## Sc [P63/mmc], decohesion between adjacent (11-20) planes, cleaved between atomic layers spaced 1.67 Å apart
DFT (r2SCAN) results
remark: a lower, probably false magnetic state was set aside
bonds cut per unit area of the cleavage plane: 40.1 per nm²
constrained (uniaxial-strain) modulus M normal to the plane: 99 GPa

## SrF2 [Fm-3m], decohesion between adjacent (211) planes, fluorite structure, cleaved between atomic layers 1.18 Å apart, both surfaces terminated by Sr and F
DFT (r2SCAN) results
bonds cut per unit area of the cleavage plane: 39.0 per nm²
constrained (uniaxial-strain) modulus M normal to the plane: 121 GPa

## AlSb [F-43m], decohesion between adjacent (111) planes, split across an interplanar gap of 2.67 Å, exposing aluminum on one face and antimony on the opposite face
DFT (r2SCAN) results
bonds cut per unit area of the cleavage plane: 6.1 per nm²
constrained (uniaxial-strain) modulus M normal to the plane: 111 GPa

## PdSi [Pnma], cleavage on the (001) plane, MnP-type structure, axes b < a < c, cut between atomic planes 0.89 Å apart, with Si outermost on both sides
DFT (r2SCAN) results
bonds cut per unit area of the cleavage plane: 41.5 per nm²
constrained (uniaxial-strain) modulus M normal to the plane: 258 GPa

## TiSi2 [Cmcm], cleavage on the (100) plane, C49 structure, axes a < c < b, a cut that shares one atomic plane's atoms between the two sides, with 1 Ti and 1 Si per cell outermost on one side and 1 Ti and 3 Si per cell on the other
DFT (r2SCAN) results
remark: this cut was chosen for its relaxed work, and a flat one may break fewer bonds
bonds cut per unit area of the cleavage plane: 41.5 per nm²

## TiSi [Pnma], cleavage on the (110) plane, FeB-type structure, axes b < c < a, cut between atomic planes 0.47 Å apart, with Ti outermost on both sides
DFT (r2SCAN) results
bonds cut per unit area of the cleavage plane: 32.3 per nm²
constrained (uniaxial-strain) modulus M normal to the plane: 332 GPa

## ZrN [Fm-3m], cleavage on the (210) plane, cut between atomic planes 1.03 Å apart, with Zr and N outermost on both sides
DFT (r2SCAN) results
bonds cut per unit area of the cleavage plane: 25.5 per nm²
constrained (uniaxial-strain) modulus M normal to the plane: 488 GPa